Computed values

With bond-order (force field), we obtain for ordered CdTe0.5Se0.5 [P-4m2] ((001) plane strained biaxially by -4.5%, remaining dimensions unchanged) a lowest optical phonon frequency at Γ (imaginary shown as negative) of 26.05 cm-1.
With PET-OMAD-S+D3(BJ) (machine-learned potential), we obtain for ordered In0.75Ga0.25Te0.5Se0.5 [P3m1] ((0001) plane strained biaxially by -0.5%) a strain energy of 0.311 meV per atom and a mean in-plane normal stress in the tension-positive convention of -0.368 GPa.